- Zn2SiS4 (I-42m): r²SCAN shifted to the HSE06 gap refractive index at long wavelengths 2.26, electronic permittivity 5.12, refractive index at 589 nm 2.34, birefringence at long wavelengths 0.017, birefringence at 589 nm 0.014, Abbe number 22